Computed values

r2SCAN gives KNaCaSiO4 (I-4) a ΔE_f of -2.70 eV per atom.
PBE gives Li2(N3)Cl (Pmn21) a calculated band gap of 4.56 eV.